Relaxed structures from a DFT study of Zr on Si's site at the 30° Shockley partial in Si (Fd-3m)

They can include metastable forms and reference structures, such as a clean host or a free molecule. Learned potentials proposed many of the starting structures, and made any amorphous part.

The defect in the dipole's cell (Si575Zr), relaxed in r2SCAN:
576
Lattice="20.5541 -18.8822 0.9265 19.5229 18.8822 -0.7957 0 0 15.3992" pbc="T T T"
Si 11.984 6.649 -0.263
Si 11.992 9.029 -0.306
Si 27.568 9.825 -0.272
Si 25.382 6.675 -0.174
Si 25.362 9.023 -0.187
Si 14.233 9.808 -0.198
Si 14.259 12.175 -0.179
Si 16.551 3.531 -0.078
Si 23.227 3.534 -0.063
Si 16.5 5.887 -0.146
Si 23.172 5.886 -0.123
Si 18.725 6.668 -0.119
Si 18.707 9.025 -0.137
Si 20.93 9.808 -0.135
Si 20.939 12.165 -0.109
Si 16.499 12.954 -0.116
Si 23.158 12.951 -0.136
Si 23.193 15.307 -0.072
Si 21.02 2.742 -0.038
Si 16.556 15.314 -0.047
Si 18.798 16.106 -0.024
Si 12.38 -0.412 0.143
Si 18.921 -0.397 0.092
Si 14.552 0.388 0.074
Si 21.127 0.389 0.078
Si 23.565 -3.521 0.243
Si 19.056 -2.749 0.19
Zr 30.389 0.736 0.198
Si 12.425 -2.779 0.266
Si 25.804 -2.733 0.309
Si 28.098 -6.645 0.428
Si 10.29 -6.035 0.429
Si 10.285 -3.726 0.432
Si 8.05 -6.726 0.55
Si 30.322 -5.807 0.541
Si 30.353 -3.402 0.539
Si 5.877 -2.773 0.665
Si 32.634 -2.698 0.795
Si 5.948 -0.392 0.842
Si 3.783 0.41 0.932
Si 39.535 -0.407 1.062
Si 32.726 -0.329 1.097
Si 37.34 0.394 1.106
Si 4.06 2.764 1.157
Si 6.329 3.53 1.241
Si 6.375 5.895 1.321
Si 33.106 3.617 1.38
Si 33.142 5.952 1.453
Si 8.625 6.647 1.524
Si 30.917 2.866 1.634
Si 28.699 6.713 1.604
Si 28.691 9.053 1.623
Si 10.876 9.841 1.592
Si 9.184 -0.624 1.714
Si 10.949 2.693 1.683
Si 13.136 5.878 1.688
Si 26.506 5.887 1.735
Si 15.357 9.029 1.74
Si 24.253 9.802 1.748
Si 13.174 3.515 1.767
Si 26.559 3.53 1.794
Si 19.843 5.881 1.815
Si 15.367 6.667 1.764
Si 22.06 6.666 1.804
Si 22.038 9.018 1.787
Si 17.589 9.81 1.785
Si 17.606 12.169 1.81
Si 24.254 12.15 1.771
Si 19.835 12.954 1.825
Si 17.682 2.743 1.869
Si 24.355 2.749 1.858
Si 19.899 3.527 1.876
Si 19.885 15.311 1.893
Si 22.111 16.107 1.877
Si 15.601 -0.401 2.047
Si 22.279 -0.4 1.997
Si 11.244 0.367 2.038
Si 17.807 0.391 2.013
Si 24.481 0.399 1.982
Si 17.959 -16.118 2.076
Si 20.185 -15.316 2.066
Si 20.241 -12.957 2.143
Si 20.188 -3.533 2.123
Si 15.73 -2.754 2.132
Si 22.407 -2.751 2.138
Si 15.827 -12.15 2.185
Si 22.473 -12.167 2.165
Si 15.826 -9.803 2.219
Si 22.5 -9.803 2.199
Si 18.042 -9.022 2.188
Si 18.022 -6.67 2.18
Si 24.749 -6.639 2.24
Si 13.573 -5.906 2.239
Si 20.24 -5.887 2.176
Si 13.531 -3.553 2.192
Si 11.389 -9.066 2.339
Si 24.737 -9.013 2.253
Si 26.99 -5.821 2.327
Si 27.017 -3.427 2.277
Si 9.17 -2.885 2.324
Si 29.201 -9.852 2.414
Si 11.377 -6.727 2.365
Si 31.447 -6.659 2.489
Si 6.943 -5.956 2.494
Si 6.961 -3.618 2.541
Si 29.287 -2.586 2.474
Si 29.641 -0.178 2.615
Si 33.695 -5.903 2.659
Si 33.739 -3.539 2.724
Si 7.252 0.365 2.692
Si 35.996 -2.767 2.804
Si 2.711 -0.406 2.851
Si 0.519 0.399 2.898
Si 36.162 -0.398 2.986
Si 33.959 0.402 3.026
Si 7.475 2.706 3.149
Si 34.158 2.761 3.27
Si 32.026 6.704 3.401
Si 9.746 3.432 3.539
Si 29.772 3.669 3.518
Si 9.752 5.824 3.483
Si 29.796 5.986 3.522
Si 11.992 9.028 3.545
Si 11.988 6.647 3.586
Si 27.583 9.808 3.577
Si 14.319 2.735 3.734
Si 27.638 2.743 3.737
Si 16.495 5.882 3.705
Si 23.183 5.882 3.725
Si 18.721 6.665 3.731
Si 25.395 6.671 3.669
Si 18.706 9.023 3.711
Si 25.37 9.022 3.659
Si 14.23 9.814 3.653
Si 20.93 9.808 3.714
Si 14.25 12.184 3.673
Si 20.944 12.166 3.738
Si 16.491 12.958 3.734
Si 23.167 12.952 3.711
Si 21.03 2.741 3.808
Si 16.545 3.525 3.773
Si 23.239 3.529 3.784
Si 16.54 15.32 3.803
Si 23.214 15.31 3.773
Si 18.779 16.108 3.828
Si 18.961 -0.397 3.93
Si 25.577 -0.398 3.923
Si 21.165 0.389 3.916
Si 27.768 0.383 3.934
Si 21.269 -16.116 3.984
Si 16.855 -15.323 4.016
Si 23.512 -15.321 4.014
Si 19.062 -2.751 4.036
Si 12.228 -0.429 4.048
Si 14.442 0.385 3.953
Si 16.907 -12.966 4.094
Si 23.573 -12.962 4.092
Si 19.129 -12.176 4.075
Si 19.145 -9.818 4.109
Si 21.37 -9.033 4.119
Si 21.357 -6.676 4.108
Si 16.905 -5.894 4.106
Si 23.584 -5.894 4.144
Si 16.853 -3.541 4.056
Si 23.542 -3.539 4.082
Si 12.418 -2.775 4.122
Si 25.763 -2.743 4.136
Si 25.815 -12.188 4.162
Si 12.508 -9.844 4.232
Si 25.844 -9.82 4.19
Si 14.712 -9.034 4.155
Si 14.695 -6.684 4.152
Si 28.083 -9.042 4.311
Si 28.099 -6.662 4.276
Si 10.247 -5.916 4.286
Si 10.227 -3.555 4.296
Si 8.048 -6.727 4.4
Si 30.345 -5.883 4.407
Si 30.378 -3.516 4.383
Si 5.918 -2.792 4.508
Si 6.128 -0.43 4.63
Si 32.641 -2.757 4.666
Si 3.919 0.392 4.735
Si 30.74 0.44 4.754
Si 39.448 -0.402 4.923
Si 32.885 -0.408 4.959
Si 37.238 0.395 4.965
Si 4.079 2.756 4.995
Si 6.342 3.519 5.074
Si 33.079 3.567 5.223
Si 6.382 5.887 5.162
Si 30.884 2.747 5.323
Si 33.115 5.915 5.304
Si 8.629 6.643 5.37
Si 10.923 2.68 5.548
Si 13.127 5.868 5.542
Si 28.701 6.705 5.483
Si 28.692 9.046 5.491
Si 10.88 9.822 5.454
Si 13.159 3.5 5.622
Si 26.536 3.55 5.648
Si 26.499 5.9 5.595
Si 15.361 6.659 5.613
Si 22.062 6.664 5.648
Si 15.355 9.023 5.587
Si 22.038 9.016 5.634
Si 17.588 9.806 5.632
Si 24.254 9.797 5.594
Si 24.251 12.146 5.622
Si 17.687 2.743 5.715
Si 24.344 2.743 5.721
Si 19.902 3.526 5.721
Si 19.846 5.881 5.661
Si 17.608 12.167 5.653
Si 19.838 12.954 5.669
Si 19.89 15.312 5.732
Si 22.118 16.109 5.714
Si 17.831 0.391 5.833
Si 24.469 0.39 5.842
Si 17.929 -16.122 5.928
Si 20.163 -15.324 5.918
Si 15.634 -0.402 5.852
Si 22.267 -0.401 5.866
Si 28.887 -0.402 5.891
Si 20.226 -12.966 5.993
Si 15.806 -12.177 6.033
Si 22.458 -12.179 6.016
Si 22.482 -9.82 6.048
Si 18.032 -9.034 6.039
Si 18.015 -6.679 6.033
Si 20.233 -5.894 6.027
Si 13.537 -3.558 6.04
Si 20.183 -3.538 5.974
Si 15.734 -2.756 5.973
Si 22.401 -2.755 5.986
Si 11.093 0.348 5.989
Si 15.815 -9.822 6.07
Si 24.715 -9.043 6.102
Si 24.709 -6.682 6.085
Si 13.578 -5.91 6.081
Si 26.91 -3.538 6.1
Si 11.389 -9.072 6.161
Si 11.381 -6.735 6.164
Si 26.941 -5.899 6.17
Si 29.139 -2.733 6.201
Si 29.201 -9.856 6.264
Si 6.938 -5.961 6.347
Si 9.146 -2.874 6.301
Si 31.457 -6.687 6.359
Si 6.945 -3.623 6.418
Si 33.696 -5.908 6.527
Si 33.742 -3.54 6.604
Si 2.757 -0.402 6.638
Si 7.093 0.395 6.642
Si 35.996 -2.769 6.671
Si 0.556 0.398 6.692
Si 36.12 -0.4 6.894
Si 9.143 -0.621 6.957
Si 33.904 0.415 6.97
Si 7.447 2.724 7.019
Si 34.138 2.773 7.132
Si 29.843 3.511 7.341
Si 9.745 5.828 7.338
Si 32.022 6.705 7.251
Si 9.731 3.441 7.395
Si 29.829 5.879 7.362
Si 11.986 6.641 7.442
Si 11.996 9.018 7.402
Si 27.571 9.817 7.422
Si 25.381 6.677 7.521
Si 25.362 9.024 7.511
Si 14.235 9.804 7.503
Si 14.263 12.171 7.523
Si 14.332 2.735 7.581
Si 27.648 2.759 7.571
Si 16.553 3.53 7.62
Si 23.225 3.53 7.635
Si 16.501 5.886 7.552
Si 23.173 5.883 7.576
Si 18.726 6.667 7.578
Si 18.707 9.024 7.56
Si 20.93 9.807 7.562
Si 20.939 12.164 7.587
Si 16.503 12.951 7.582
Si 23.158 12.952 7.559
Si 16.562 15.31 7.65
Si 23.193 15.308 7.623
Si 21.019 2.739 7.661
Si 18.802 16.106 7.674
Si 21.276 -16.118 7.821
Si 12.381 -0.412 7.843
Si 18.923 -0.4 7.788
Si 25.595 -0.407 7.781
Si 14.554 0.388 7.774
Si 21.13 0.386 7.771
Si 27.783 0.413 7.759
Si 16.843 -15.324 7.875
Si 23.52 -15.326 7.852
Si 16.9 -12.966 7.946
Si 23.576 -12.967 7.935
Si 19.123 -12.179 7.926
Si 16.845 -3.539 7.908
Si 23.53 -3.542 7.933
Si 19.055 -2.753 7.887
Si 25.819 -12.197 8.007
Si 19.142 -9.821 7.959
Si 25.842 -9.828 8.038
Si 14.705 -9.039 8.005
Si 21.366 -9.037 7.97
Si 14.684 -6.688 8.003
Si 21.353 -6.679 7.959
Si 16.895 -5.894 7.956
Si 23.579 -5.9 7.994
Si 12.425 -2.78 7.965
Si 25.753 -2.756 7.983
Si 12.492 -9.828 8.081
Si 28.087 -6.669 8.124
Si 10.291 -6.037 8.127
Si 10.286 -3.728 8.132
Si 28.082 -9.048 8.162
Si 8.051 -6.731 8.246
Si 30.325 -5.853 8.236
Si 30.325 -3.465 8.191
Si 5.877 -2.772 8.361
Si 32.599 -2.729 8.524
Si 5.948 -0.39 8.534
Si 3.783 0.411 8.619
Si 39.536 -0.407 8.744
Si 37.34 0.396 8.781
Si 32.813 -0.382 8.932
Si 4.059 2.764 8.852
Si 6.329 3.529 8.939
Si 6.375 5.894 9.021
Si 33.11 3.605 9.105
Si 33.131 5.944 9.158
Si 8.625 6.646 9.225
Si 30.901 2.872 9.328
Si 28.703 6.704 9.288
Si 28.692 9.047 9.318
Si 10.876 9.837 9.297
Si 9.182 -0.623 9.412
Si 10.949 2.693 9.383
Si 13.137 5.876 9.392
Si 26.5 5.906 9.436
Si 15.36 9.024 9.44
Si 24.251 9.808 9.442
Si 13.175 3.513 9.469
Si 26.538 3.555 9.488
Si 19.842 5.881 9.513
Si 15.369 6.664 9.463
Si 22.059 6.666 9.5
Si 22.037 9.019 9.484
Si 17.592 9.806 9.483
Si 17.611 12.165 9.507
Si 24.252 12.155 9.467
Si 19.84 12.952 9.522
Si 17.682 2.742 9.569
Si 24.345 2.745 9.563
Si 19.898 3.526 9.575
Si 19.892 15.309 9.589
Si 22.116 16.107 9.573
Si 15.603 -0.401 9.746
Si 22.259 -0.402 9.704
Si 28.823 -0.391 9.703
Si 11.244 0.367 9.738
Si 17.811 0.39 9.712
Si 24.455 0.391 9.678
Si 17.954 -16.119 9.77
Si 20.181 -15.321 9.762
Si 20.235 -12.964 9.839
Si 20.181 -3.537 9.824
Si 15.732 -2.755 9.832
Si 22.397 -2.755 9.838
Si 15.819 -12.16 9.888
Si 22.465 -12.18 9.863
Si 15.821 -9.811 9.92
Si 22.485 -9.82 9.897
Si 18.037 -9.028 9.888
Si 18.017 -6.675 9.88
Si 24.709 -6.68 9.936
Si 13.574 -5.908 9.938
Si 20.234 -5.892 9.876
Si 13.532 -3.554 9.891
Si 26.902 -3.532 9.949
Si 30.893 0.611 9.923
Si 11.389 -9.068 10.036
Si 24.718 -9.042 9.951
Si 26.941 -5.895 10.022
Si 9.17 -2.884 10.022
Si 29.128 -2.716 10.048
Si 29.201 -9.854 10.116
Si 11.378 -6.729 10.063
Si 31.451 -6.662 10.192
Si 6.942 -5.954 10.188
Si 6.96 -3.615 10.237
Si 33.703 -5.911 10.363
Si 33.748 -3.546 10.429
Si 7.248 0.366 10.389
Si 36.015 -2.776 10.507
Si 2.722 -0.405 10.539
Si 0.536 0.4 10.58
Si 36.286 -0.419 10.706
Si 34.117 0.383 10.778
Si 7.474 2.706 10.848
Si 34.199 2.762 10.977
Si 32.033 6.716 11.106
Si 9.746 3.432 11.239
Si 29.788 3.714 11.228
Si 9.751 5.824 11.185
Si 29.793 6.025 11.228
Si 11.987 6.649 11.289
Si 11.992 9.032 11.25
Si 27.58 9.817 11.266
Si 14.319 2.734 11.434
Si 27.646 2.79 11.415
Si 16.496 5.881 11.405
Si 23.179 5.887 11.424
Si 18.721 6.665 11.431
Si 25.384 6.692 11.362
Si 18.707 9.023 11.412
Si 25.364 9.038 11.356
Si 14.234 9.808 11.352
Si 20.931 9.809 11.413
Si 14.258 12.176 11.373
Si 20.945 12.166 11.438
Si 16.5 12.949 11.434
Si 23.167 12.953 11.411
Si 21.027 2.743 11.511
Si 16.545 3.524 11.473
Si 23.234 3.533 11.485
Si 16.557 15.308 11.502
Si 23.215 15.311 11.473
Si 18.795 16.105 11.526
Si 18.958 -0.396 11.635
Si 25.528 -0.399 11.644
Si 21.16 0.391 11.624
Si 27.692 0.428 11.556
Si 21.273 -16.114 11.679
Si 16.883 -15.315 11.722
Si 23.515 -15.32 11.712
Si 19.065 -2.749 11.74
Si 12.228 -0.429 11.747
Si 14.442 0.384 11.653
Si 16.917 -12.958 11.794
Si 23.575 -12.961 11.791
Si 19.137 -12.171 11.774
Si 19.147 -9.814 11.809
Si 21.371 -9.032 11.82
Si 21.355 -6.675 11.81
Si 16.908 -5.891 11.807
Si 23.581 -5.895 11.846
Si 16.855 -3.539 11.758
Si 23.532 -3.539 11.787
Si 12.418 -2.775 11.821
Si 25.754 -2.745 11.839
Si 25.817 -12.186 11.863
Si 12.512 -9.834 11.932
Si 25.845 -9.818 11.89
Si 14.716 -9.028 11.855
Si 14.697 -6.679 11.852
Si 28.085 -9.038 12.013
Si 28.095 -6.657 11.974
Si 10.246 -5.913 11.983
Si 10.226 -3.552 11.994
Si 30.347 -3.444 12.036
Si 8.046 -6.72 12.094
Si 30.333 -5.836 12.081
Si 5.918 -2.792 12.207
Si 6.126 -0.429 12.33
Si 32.639 -2.742 12.354
Si 3.916 0.393 12.436
Si 30.946 0.613 12.397
Si 39.516 -0.409 12.622
Si 33.013 -0.409 12.692
Si 37.336 0.4 12.668
Si 4.079 2.757 12.695
Si 6.343 3.521 12.775
Si 33.157 3.611 12.936
Si 6.384 5.891 12.863
Si 33.148 5.951 13.004
Si 30.951 2.877 13.062
Si 8.63 6.65 13.071
Si 10.874 9.853 13.148
Si 10.922 2.679 13.248
Si 13.127 5.867 13.242
Si 28.689 6.748 13.174
Si 28.687 9.079 13.188
Si 13.159 3.499 13.322
Si 26.535 3.587 13.325
Si 26.492 5.931 13.283
Si 15.362 6.659 13.313
Si 22.061 6.667 13.349
Si 15.356 9.022 13.288
Si 22.037 9.019 13.335
Si 17.589 9.805 13.333
Si 24.252 9.801 13.297
Si 24.25 12.149 13.325
Si 28.973 -0.346 13.384
Si 17.685 2.745 13.416
Si 24.349 2.756 13.421
Si 19.9 3.529 13.423
Si 19.845 5.883 13.362
Si 17.611 12.165 13.358
Si 19.84 12.953 13.371
Si 19.894 15.311 13.436
Si 22.121 16.109 13.417
Si 17.828 0.393 13.536
Si 17.959 -16.114 13.631
Si 20.185 -15.314 13.62
Si 15.632 -0.401 13.553
Si 22.265 -0.396 13.578
Si 24.466 0.403 13.567
Si 20.239 -12.957 13.693
Si 15.833 -12.151 13.735
Si 22.468 -12.169 13.716
Si 22.492 -9.808 13.749
Si 18.044 -9.022 13.74
Si 18.022 -6.669 13.735
Si 20.241 -5.886 13.731
Si 13.537 -3.554 13.74
Si 20.191 -3.531 13.68
Si 15.735 -2.754 13.674
Si 22.411 -2.749 13.697
Si 11.091 0.347 13.688
Si 15.828 -9.803 13.771
Si 24.726 -9.026 13.803
Si 24.725 -6.661 13.786
Si 13.579 -5.905 13.78
Si 26.933 -3.496 13.802
Si 11.391 -9.06 13.859
Si 11.382 -6.725 13.863
Si 26.961 -5.868 13.871
Si 29.174 -2.676 13.905
Si 29.203 -9.847 13.966
Si 31.447 -6.64 14.05
Si 6.938 -5.96 14.047
Si 9.145 -2.874 14.001
Si 6.944 -3.622 14.118
Si 33.701 -5.903 14.216
Si 33.749 -3.54 14.289
Si 2.768 -0.403 14.349
Si 7.089 0.394 14.345
Si 36.011 -2.771 14.358
Si 0.572 0.399 14.411
Si 36.229 -0.41 14.571
Si 9.14 -0.621 14.658
Si 34.038 0.38 14.679
Si 7.446 2.724 14.719
Si 34.178 2.756 14.837
Si 32.047 6.733 14.949
Si 9.745 5.83 15.037
Si 9.731 3.441 15.094
Si 29.854 3.633 15.067
Si 29.833 5.975 15.054
Si 27.662 2.803 15.225
Si 14.332 2.735 15.28
Si 27.824 0.468 15.402
Si 21.285 -16.114 15.527
Si 25.641 -0.39 15.486
Si 16.867 -15.315 15.576
Si 23.526 -15.322 15.555
Si 16.915 -12.957 15.647
Si 23.581 -12.961 15.636
Si 19.137 -12.169 15.626
Si 16.847 -3.535 15.608
Si 25.823 -12.188 15.708
Si 19.153 -9.811 15.661
Si 25.85 -9.816 15.739
Si 14.713 -9.026 15.705
Si 21.378 -9.024 15.671
Si 14.687 -6.678 15.703
Si 21.37 -6.665 15.662
Si 16.899 -5.888 15.657
Si 23.6 -5.88 15.699
Si 12.498 -9.806 15.78
Si 28.086 -9.031 15.864
